Task: estimate the ωB97M-V//ωB97X-D3(BJ) result for gaseous MoF3(NH2) (name: amidotrifluoromolybdenum).
Answer: contribution of molybdenum 4d atomic orbitals to the molecular orbital that loses an electron on vertical ionization 62 %, contribution of fluorine 2p atomic orbitals to the molecular orbital that loses an electron on vertical ionization 20 %, contribution of nitrogen 2p atomic orbitals to the molecular orbital that loses an electron on vertical ionization 13 %, ionized-orbital character not attributable to occupied free-atom shells (vertical ionization) 5 % and r_rms of the orbital vacated on vertical ionisation 1.4 Å

Task: estimate the ωB97M-V//ωB97X-D3(BJ) result for gaseous MoCl(OEt) (name: chloro(ethoxo)molybdenum).
Answer: contribution of molybdenum 4d atomic orbitals to the molecular orbital that loses an electron on vertical ionization 52 %, contribution of molybdenum 5s atomic orbitals to the molecular orbital that loses an electron on vertical ionization 22 %, contribution of oxygen 2p atomic orbitals to the molecular orbital that loses an electron on vertical ionization 14 %, contribution of chlorine 3p atomic orbitals to the molecular orbital that loses an electron on vertical ionization 6 %, ionized-orbital character not attributable to occupied free-atom shells (vertical ionization) 5 % and r_rms of the orbital vacated on vertical ionisation 1.6 Å

Task: estimate the ωB97M-V//ωB97X-D3(BJ) result for gaseous MoO2Et (name: ethyldioxomolybdenum).
Answer: contribution of molybdenum 4d atomic orbitals to the molecular orbital that loses an electron on vertical ionization 62 %, contribution of oxygen 2p atomic orbitals to the molecular orbital that loses an electron on vertical ionization 18 %, contribution of molybdenum 5s atomic orbitals to the molecular orbital that loses an electron on vertical ionization 11 % and r_rms of the orbital vacated on vertical ionisation 1.5 Å

Q: What does ωB97M-V//ωB97X-D3(BJ) give for gaseous MoCp(CO)(NO) (name: carbonyl(cyclopentadienyl)(nitrosyl)molybdenum)?
A: The contribution of molybdenum 4d atomic orbitals to the molecular orbital that loses an electron on vertical ionization is 70 %, the contribution of carbon 2p atomic orbitals to the molecular orbital that loses an electron on vertical ionization is 17 %, the contribution of oxygen 2p atomic orbitals to the molecular orbital that loses an electron on vertical ionization is 9 % and the r_rms of the orbital vacated on vertical ionisation is 1.7 Å.

Task: estimate the ωB97M-V//ωB97X-D3(BJ) result for gaseous MoMeCl4 (name: tetrachloro(methyl)molybdenum).
Answer: contribution of molybdenum 4d atomic orbitals to the molecular orbital that loses an electron on vertical ionization 64 %, contribution of chlorine 3p atomic orbitals to the molecular orbital that loses an electron on vertical ionization 32 % and r_rms of the orbital vacated on vertical ionisation 1.7 Å

Task: estimate the ωB97M-V//ωB97X-D3(BJ) result for gaseous Mo(NtBu)(NH2)2 (name: diamido(tert-butylimido)molybdenum) (remark: a ground state's spin is unsure).
Answer: contribution of molybdenum 4d atomic orbitals to the molecular orbital that loses an electron on vertical ionization 70 %, contribution of molybdenum 5s atomic orbitals to the molecular orbital that loses an electron on vertical ionization 24 % and r_rms of the orbital vacated on vertical ionisation 1.5 Å

Q: What does ωB97M-V//ωB97X-D3(BJ) give for gaseous MoCp(OH) (name: (cyclopentadienyl)(hydroxo)molybdenum)?
A: The contribution of molybdenum 4d atomic orbitals to the molecular orbital that loses an electron on vertical ionization is 84 %, the contribution of carbon 2p atomic orbitals to the molecular orbital that loses an electron on vertical ionization is 15 % and the r_rms of the orbital vacated on vertical ionisation is 1.4 Å.

Q: What does ωB97M-V//ωB97X-D3(BJ) give for gaseous MoOCl(NH2) (name: amidochlorooxomolybdenum) (remark: a ground state's spin is unsure)?
A: The contribution of molybdenum 4d atomic orbitals to the molecular orbital that loses an electron on vertical ionization is 60 %, the contribution of nitrogen 2p atomic orbitals to the molecular orbital that loses an electron on vertical ionization is 20 %, the contribution of chlorine 3p atomic orbitals to the molecular orbital that loses an electron on vertical ionization is 12 % and the r_rms of the orbital vacated on vertical ionisation is 1.6 Å.

Q: What does ωB97M-V//ωB97X-D3(BJ) give for gaseous Mo(CO)3(PMe3) (name: tricarbonyl(trimethylphosphine)molybdenum)?
A: The contribution of molybdenum 4d atomic orbitals to the molecular orbital that loses an electron on vertical ionization is 69 %, the contribution of oxygen 2p atomic orbitals to the molecular orbital that loses an electron on vertical ionization is 16 %, the contribution of carbon 2p atomic orbitals to the molecular orbital that loses an electron on vertical ionization is 12 % and the r_rms of the orbital vacated on vertical ionisation is 1.8 Å.

Task: estimate the ωB97M-V//ωB97X-D3(BJ) result for gaseous Mo(EtCp)(CO) (name: carbonyl(ethylcyclopentadienyl)molybdenum).
Answer: contribution of molybdenum 4d atomic orbitals to the molecular orbital that loses an electron on vertical ionization 71 %, contribution of carbon 2p atomic orbitals to the molecular orbital that loses an electron on vertical ionization 15 %, contribution of oxygen 2p atomic orbitals to the molecular orbital that loses an electron on vertical ionization 11 % and r_rms of the orbital vacated on vertical ionisation 1.7 Å

Task: estimate the ωB97M-V//ωB97X-D3(BJ) result for gaseous Mo(allyl)2 (name: bis(allyl)molybdenum) (remark: a ground state's spin is unsure).
Answer: contribution of molybdenum 4d atomic orbitals to the molecular orbital that loses an electron on vertical ionization 64 %, contribution of carbon 2p atomic orbitals to the molecular orbital that loses an electron on vertical ionization 27 %, contribution of hydrogen 1s atomic orbitals to the molecular orbital that loses an electron on vertical ionization 5 % and r_rms of the orbital vacated on vertical ionisation 1.8 Å

Q: What does ωB97M-V//ωB97X-D3(BJ) give for gaseous Mo(C4H6)(CO)4 (name: (butadiene)tetracarbonylmolybdenum)?
A: The contribution of molybdenum 4d atomic orbitals to the molecular orbital that loses an electron on vertical ionization is 65 %, the contribution of oxygen 2p atomic orbitals to the molecular orbital that loses an electron on vertical ionization is 16 %, the contribution of carbon 2p atomic orbitals to the molecular orbital that loses an electron on vertical ionization is 14 % and the r_rms of the orbital vacated on vertical ionisation is 1.8 Å.

Q: What does ωB97M-V//ωB97X-D3(BJ) give for gaseous MoO(Me-amd) (name: (N,N'-dimethylacetamidinato)oxomolybdenum)?
A: The contribution of molybdenum 4d atomic orbitals to the molecular orbital that loses an electron on vertical ionization is 36 %, the contribution of molybdenum 5s atomic orbitals to the molecular orbital that loses an electron on vertical ionization is 34 %, the contribution of oxygen 2p atomic orbitals to the molecular orbital that loses an electron on vertical ionization is 19 %, the ionized-orbital character not attributable to occupied free-atom shells (vertical ionization) is 9 % and the r_rms of the orbital vacated on vertical ionisation is 1.7 Å.

Q: What does ωB97M-V//ωB97X-D3(BJ) give for gaseous MoCl(CO) (name: carbonylchloromolybdenum)?
A: The contribution of molybdenum 4d atomic orbitals to the molecular orbital that loses an electron on vertical ionization is 51 %, the contribution of molybdenum 5s atomic orbitals to the molecular orbital that loses an electron on vertical ionization is 39 %, the contribution of chlorine 3p atomic orbitals to the molecular orbital that loses an electron on vertical ionization is 5 % and the r_rms of the orbital vacated on vertical ionisation is 1.6 Å.

Q: What does ωB97M-V//ωB97X-D3(BJ) give for gaseous MoS2 (name: molybdenum disulfide) (remark: spin-contaminated)?
A: The contribution of molybdenum 4d atomic orbitals to the molecular orbital that loses an electron on vertical ionization is 49 %, the contribution of sulfur 3p atomic orbitals to the molecular orbital that loses an electron on vertical ionization is 46 %, the ionized-orbital character not attributable to occupied free-atom shells (vertical ionization) is 4 % and the r_rms of the orbital vacated on vertical ionisation is 1.8 Å.

Task: estimate the ωB97M-V//ωB97X-D3(BJ) result for gaseous MoCp2H2 (name: bis(cyclopentadienyl)dihydridomolybdenum).
Answer: contribution of molybdenum 4d atomic orbitals to the molecular orbital that loses an electron on vertical ionization 80 %, contribution of carbon 2p atomic orbitals to the molecular orbital that loses an electron on vertical ionization 17 % and r_rms of the orbital vacated on vertical ionisation 1.5 Å

Task: estimate the ωB97M-V//ωB97X-D3(BJ) result for gaseous MoCl3Br2 (name: dibromotrichloromolybdenum).
Answer: contribution of molybdenum 4d atomic orbitals to the molecular orbital that loses an electron on vertical ionization 62 %, contribution of chlorine 3p atomic orbitals to the molecular orbital that loses an electron on vertical ionization 21 %, contribution of bromine 4p atomic orbitals to the molecular orbital that loses an electron on vertical ionization 15 % and r_rms of the orbital vacated on vertical ionisation 1.7 Å

Q: What does ωB97M-V//ωB97X-D3(BJ) give for gaseous Mo(EtCp)2 (name: bis(ethylcyclopentadienyl)molybdenum)?
A: The contribution of molybdenum 4d atomic orbitals to the molecular orbital that loses an electron on vertical ionization is 80 %, the contribution of carbon 2p atomic orbitals to the molecular orbital that loses an electron on vertical ionization is 19 % and the r_rms of the orbital vacated on vertical ionisation is 1.6 Å.

Task: estimate the ωB97M-V//ωB97X-D3(BJ) result for gaseous MoO2 (name: molybdenum dioxide).
Answer: contribution of molybdenum 4d atomic orbitals to the molecular orbital that loses an electron on vertical ionization 64 %, contribution of oxygen 2p atomic orbitals to the molecular orbital that loses an electron on vertical ionization 28 %, ionized-orbital character not attributable to occupied free-atom shells (vertical ionization) 8 % and r_rms of the orbital vacated on vertical ionisation 1.4 Å

Q: What does ωB97M-V//ωB97X-D3(BJ) give for gaseous MoCl4I (name: tetrachloroiodomolybdenum)?
A: The contribution of molybdenum 4d atomic orbitals to the molecular orbital that loses an electron on vertical ionization is 60 %, the contribution of chlorine 3p atomic orbitals to the molecular orbital that loses an electron on vertical ionization is 28 %, the contribution of iodine 5p atomic orbitals to the molecular orbital that loses an electron on vertical ionization is 10 % and the r_rms of the orbital vacated on vertical ionisation is 1.8 Å.

Q: What does ωB97M-V//ωB97X-D3(BJ) give for gaseous MoOCl(NMe2) (name: chloro(dimethylamido)oxomolybdenum) (remark: a ground state's spin is unsure)?
A: The contribution of molybdenum 4d atomic orbitals to the molecular orbital that loses an electron on vertical ionization is 49 %, the contribution of nitrogen 2p atomic orbitals to the molecular orbital that loses an electron on vertical ionization is 25 %, the contribution of chlorine 3p atomic orbitals to the molecular orbital that loses an electron on vertical ionization is 9 %, the contribution of oxygen 2p atomic orbitals to the molecular orbital that loses an electron on vertical ionization is 6 %, the contribution of hydrogen 1s atomic orbitals to the molecular orbital that loses an electron on vertical ionization is 5 % and the r_rms of the orbital vacated on vertical ionisation is 1.8 Å.

Q: What does ωB97M-V//ωB97X-D3(BJ) give for gaseous MoBr(CO)4 (name: bromotetracarbonylmolybdenum)?
A: The contribution of molybdenum 4d atomic orbitals to the molecular orbital that loses an electron on vertical ionization is 54 %, the contribution of oxygen 2p atomic orbitals to the molecular orbital that loses an electron on vertical ionization is 15 %, the contribution of bromine 4p atomic orbitals to the molecular orbital that loses an electron on vertical ionization is 15 %, the contribution of carbon 2p atomic orbitals to the molecular orbital that loses an electron on vertical ionization is 11 % and the r_rms of the orbital vacated on vertical ionisation is 2.0 Å.

Task: estimate the ωB97M-V//ωB97X-D3(BJ) result for gaseous Mo(CO)(NO) (name: carbonyl(nitrosyl)molybdenum) (remark: a ground state's spin is unsure; spin-contaminated).
Answer: contribution of molybdenum 4d atomic orbitals to the molecular orbital that loses an electron on vertical ionization 76 %, contribution of oxygen 2p atomic orbitals to the molecular orbital that loses an electron on vertical ionization 13 %, contribution of carbon 2p atomic orbitals to the molecular orbital that loses an electron on vertical ionization 10 % and r_rms of the orbital vacated on vertical ionisation 1.5 Å

Task: estimate the ωB97M-V//ωB97X-D3(BJ) result for gaseous Mo(NtBu)2 (name: bis(tert-butylimido)molybdenum) (remark: a ground state's spin is unsure).
Answer: contribution of molybdenum 4d atomic orbitals to the molecular orbital that loses an electron on vertical ionization 50 %, contribution of nitrogen 2p atomic orbitals to the molecular orbital that loses an electron on vertical ionization 38 %, ionized-orbital character not attributable to occupied free-atom shells (vertical ionization) 8 % and r_rms of the orbital vacated on vertical ionisation 1.8 Å

Task: estimate the ωB97M-V//ωB97X-D3(BJ) result for gaseous MoCl3(NCMe) (name: (acetonitrile)trichloromolybdenum).
Answer: contribution of molybdenum 4d atomic orbitals to the molecular orbital that loses an electron on vertical ionization 66 %, contribution of chlorine 3p atomic orbitals to the molecular orbital that loses an electron on vertical ionization 28 % and r_rms of the orbital vacated on vertical ionisation 1.7 Å

Q: What does ωB97M-V//ωB97X-D3(BJ) give for gaseous Mo(EtCp)H2 (name: (ethylcyclopentadienyl)dihydridomolybdenum)?
A: The contribution of molybdenum 4d atomic orbitals to the molecular orbital that loses an electron on vertical ionization is 78 %, the contribution of hydrogen 1s atomic orbitals to the molecular orbital that loses an electron on vertical ionization is 10 %, the contribution of carbon 2p atomic orbitals to the molecular orbital that loses an electron on vertical ionization is 7 % and the r_rms of the orbital vacated on vertical ionisation is 1.4 Å.

Q: What does ωB97M-V//ωB97X-D3(BJ) give for gaseous Mo(PhEt)(CO)2 (name: dicarbonyl(ethylbenzene)molybdenum)?
A: The contribution of molybdenum 4d atomic orbitals to the molecular orbital that loses an electron on vertical ionization is 74 %, the contribution of carbon 2p atomic orbitals to the molecular orbital that loses an electron on vertical ionization is 13 %, the contribution of oxygen 2p atomic orbitals to the molecular orbital that loses an electron on vertical ionization is 10 % and the r_rms of the orbital vacated on vertical ionisation is 1.7 Å.

Task: estimate the ωB97M-V//ωB97X-D3(BJ) result for gaseous MoCl3(NCMe)2 (name: bis(acetonitrile)trichloromolybdenum).
Answer: contribution of molybdenum 4d atomic orbitals to the molecular orbital that loses an electron on vertical ionization 62 %, contribution of chlorine 3p atomic orbitals to the molecular orbital that loses an electron on vertical ionization 32 %, ionized-orbital character not attributable to occupied free-atom shells (vertical ionization) 4 % and r_rms of the orbital vacated on vertical ionisation 1.7 Å